First-principles data

Crystal & Space group & Case & Method & Result \\
\hline
HfZrO$_4$ & #14 & magnesium-on-zirconium substitution & the study of a defect (r2SCAN, against HSE06's band edges, with one trapped carrier's self-interaction removed) & ΔE$_f$ of the defect at midgap under optimal growth conditions for its formation -0.43 eV \\
MgZnTe2 & P-4m2 & Ge on Te's site & the study of a defect (r2SCAN+rVV10, against HSE06's band edges) & ΔE$_f$ of the defect at midgap under optimal growth conditions for its formation 2.13 eV \\
Sr2ZnS3 & Pnma & K on Zn's site & the study of a defect (r2SCAN, against HSE06's band edges, with one trapped carrier's self-interaction removed) & ΔE$_f$ of the defect at midgap under optimal growth conditions for its formation 1.88 eV \\
zincblende GaAs & #216 & potassium-on-gallium substitution & the study of a defect (r2SCAN, against HSE06's band edges) & ΔE$_f$ of the defect at midgap under optimal growth conditions for its formation 3.69 eV \\
SrCa$_3$Ti$_4$O$_{12}$ & #6 & oxygen self-interstitial & the study of a defect (r2SCAN, against HSE06's band edges) & ΔE$_f$ of the defect at midgap under optimal growth conditions for its formation 2.70 eV; ΔE$_f$ of the interstitial (E$_F$ at mid-gap, μ of the pure element) 1.60 eV \\
Ge$_3$Si & #115 & rhodium-on-silicon substitution & the study of a defect (r2SCAN, against HSE06's band edges) & ΔE$_f$ of the defect at midgap under optimal growth conditions for its formation 2.23 eV; E$_{form}$ (lowest-energy defect site, midgap E$_F$, growth conditions favouring the defect) 2.23 eV \\
BaTeS$_3$ & #62 & cobalt-on-tellurium substitution & the study of a defect (r2SCAN+rVV10, against HSE06's band edges) & ΔE$_f$ of the defect at midgap under optimal growth conditions for its formation 1.76 eV; E$_{form}$ (lowest-energy defect site, midgap E$_F$, growth conditions favouring the defect) 1.76 eV \\
Zn$_3$TeS$_2$ & #9 & chromium-on-zinc substitution & the study of a defect (r2SCAN, against HSE06's band edges) & ΔE$_f$ of the defect at midgap under optimal growth conditions for its formation 0.74 eV \\